At the ωB97X-D3(BJ) level, gaseous Rh(hfac)(CO)⁻ (doublet, anion of: carbonyl(hexafluoroacetylacetonato)rhodium) shows a ZPE of 2.021 eV.
At the ωB97X-D3(BJ) level, gaseous PtF5 (name: platinum pentafluoride) shows a ZPE of 0.308 eV, a smallest harmonic wavenumber of 128 cm^-1 and a highest harmonic frequency of 724 cm^-1.
According to ωB97X-D3(BJ), gaseous Ti(NH2)3⁺ (singlet, cation of: triamidotitanium) has a ZPE of 2.060 eV.
According to ωB97X-D3(BJ), gaseous Ru(tBu-dad) (name: (1,4-di-tert-butyl-1,4-diazabutadiene)ruthenium) (remark: a ground state's spin is unsure) has a ZPE of 7.842 eV.
At the ωB97X-D3(BJ) level, gaseous GeH3(OSiMe3)⁻ (doublet, anion of: (trimethylsiloxy)germane) (remark: the ion is at best metastable) shows a ZPE of 3.667 eV.
According to ωB97X-D3(BJ), gaseous Ir(acac)⁺ (doublet, cation of: (acetylacetonato)iridium) has a ZPE of 3.106 eV.
According to ωB97X-D3(BJ), gaseous ZnO⁺ (doublet, cation of: zinc monoxide) has a ZPE of 0.041 eV and a harmonic vibrational wavenumber of 655 cm^-1.
According to ωB97X-D3(BJ), gaseous ZrCl3(dmp)⁺ (doublet, cation of: trichloro(3-dimethylaminopropyl)zirconium) has a ZPE of 4.676 eV.
According to ωB97X-D3(BJ), gaseous FeI(CO)4⁻ (singlet, anion of: tetracarbonyliodoiron) has a ZPE of 0.949 eV.
According to ωB97X-D3(BJ), gaseous V(iPr)Cl3 (name: trichloro(isopropyl)vanadium) has a ZPE of 2.642 eV.
At the ωB97X-D3(BJ) level, gaseous Sc(OMe)2⁺ (singlet, cation of: dimethoxoscandium) shows a ZPE of 2.295 eV.
According to ωB97X-D3(BJ), gaseous GeCl(OH)2 (name: chlorodihydroxogermanium) has a ZPE of 0.773 eV, a smallest harmonic wavenumber of 102 cm^-1 and a highest harmonic frequency of 3882 cm^-1.
At the ωB97X-D3(BJ) level, gaseous MoO(OEt)⁻ (triplet, anion of: ethoxooxomolybdenum) shows a ZPE of 1.969 eV.
According to ωB97X-D3(BJ), gaseous GeCl(OH)3⁻ (doublet, anion of: chlorotrihydroxygermane) has a ZPE of 1.154 eV, a smallest harmonic wavenumber of 100 cm^-1 and a highest harmonic frequency of 3863 cm^-1.
At the ωB97X-D3(BJ) level, gaseous SnH2(CO) (name: carbonyldihydridotin) shows a ZPE of 0.508 eV, a smallest harmonic wavenumber of 167 cm^-1 and a highest harmonic frequency of 2253 cm^-1.
At the ωB97X-D3(BJ) level, gaseous CoCl2(tmeda)⁻ (triplet, anion of: dichloro(tetramethylethylenediamine)cobalt) shows a ZPE of 6.209 eV.
At the ωB97X-D3(BJ) level, gaseous Nb(NtBu)F⁻ (quartet, anion of: (tert-butylimido)fluoroniobium) (remark: a ground state's spin is unsure) shows a ZPE of 3.453 eV.
At the ωB97X-D3(BJ) level, gaseous Mo(C2H4)(CO)4⁻ (doublet, anion of: tetracarbonyl(ethylene)molybdenum) shows a ZPE of 2.331 eV.
At the ωB97X-D3(BJ) level, gaseous SnHBr⁻ (doublet, anion of: bromohydridotin) shows a ZPE of 0.146 eV.
At the ωB97X-D3(BJ) level, gaseous CrS2⁺ (quartet, rearranged, cation of: chromium disulfide) shows a ZPE of 0.083 eV.
According to ωB97X-D3(BJ), gaseous MgCl(OtBu) (name: (tert-butoxo)chloromagnesium) has a ZPE of 3.466 eV.
According to ωB97X-D3(BJ), gaseous HfI(NMe2)3⁻ (doublet, anion of: tris(dimethylamido)iodohafnium) (remark: the ion is at best metastable) has a ZPE of 6.622 eV.
At the ωB97X-D3(BJ) level, gaseous Ir(allyl) (name: (allyl)iridium) shows a ZPE of 1.931 eV.
According to ωB97X-D3(BJ), gaseous PO(OMe)⁺ (doublet, cation of: methoxooxophosphorus) has a ZPE of 1.250 eV, a smallest harmonic wavenumber of 70 cm^-1 and a highest harmonic frequency of 3245 cm^-1.